zinc-blende beryllium selenide [#216] by r²SCAN+rVV10 → conduction-band density of states effective mass 0.81 m0, valence-band DOS effective mass 1.87 m0, minimum energy separation to the next conduction band for states near the CBM 1.57 eV, effective electron mass m$_n$* in the direction of lowest mass 0.35 m0, effective electron mass m$_n$* in the direction of largest mass 0.35 m0, absolute CBM offset between spin channels 0.00 eV
orthorhombic Ba$_5$In$_4$Sb$_6$ [#59] by r²SCAN+rVV10 → conduction-band density of states effective mass 0.91 m0, valence-band DOS effective mass 0.49 m0, minimum energy separation to the next conduction band for states near the CBM 0.00 eV, effective electron mass m$_n$* in the direction of lowest mass 0.33 m0, effective electron mass m$_n$* in the direction of largest mass 1.01 m0, absolute CBM offset between spin channels 0.00 eV
tetragonal DyAgTe$_2$ [#113] by r²SCAN, at 300 K → conduction-band density of states effective mass 0.74 m0, valence-band DOS effective mass 0.45 m0
tetragonal KInAl$_2$Te$_4$ [#97] by a calculation of effective masses (r²SCAN on HSE06's structure, without spin-orbit coupling) → conduction-band density of states effective mass 1.56 m0, valence-band DOS effective mass 6.51 m0, mean hole effective mass m$_h$* 1.51 m0, minimum energy separation to the next conduction band for states near the CBM 0.31 eV, effective electron mass m$_n$* in the direction of lowest mass 0.27 m0, effective electron mass m$_n$* in the direction of largest mass 0.78 m0